Computed values

[hybrid DFT (HSE06)] orthorhombic CdP₂, Cd-site Fe, with 12.5% iron: computed largest spacing between adjacent energy levels near the Fermi level = 1.822 eV, computed energy separation between the highest filled and lowest empty states = 1.822 eV, M_tot per cell = 4 μ_B, max. atomic spin moment m_s = 3.545 μ_B; vs expt.: undoped CdP2 (phase not stated): band gap 2.02 eV
[HSEsol+SOC] (010) monoclinic Pb₃Zn₂S₅ surface (#12), t_film = 6.1 Å: E_vac − E_VBM = 5.52 eV
[DFT-PBEsol] HfW2Sn (P21/m): lattice parameter a = 4.523 Å, b = 3.335 Å, cell length c = 9.972 Å, density ρ = 15.06 g cm⁻³, mean nearest-neighbour (NN) spacing = 2.755 Å, mean interatomic distance between tungsten and its 8 nearest neighbouring atoms = 2.804 Å
[PET-OMAD-S (machine-learned potential)] (100) tetragonal Ti₃Ru₄Al surface (#139), t_film = 8.6 Å: γ_surf = 2.67 J/m2
[hybrid DFT (HSE06)] (100) tetragonal Rb₂NaMnF₆ surface (#139), t_film = 5.9 Å: computed energy band gap = 4.19 eV
[DD-r2SCANH] rhombohedral Mg₂ZrTiO₆ (#146): median photon energy hν for optical transitions = 10.17 eV
[DFT (r2SCAN)] InGaBi2, (110) film, about 13 Å thick (on the ordered crystal's own axes), with As for the outermost Bi (remark: doubtful): electronic density of states near the Fermi level (within about 0.2 eV) = 0.405 states/eV per atom
[hybrid DFT (HSE06)] TaV2Si6 (C222), Hf substituting for Ta, 1 in 4: electronic density of states near the Fermi level (within about 0.4 eV) = 0.271 states/eV per atom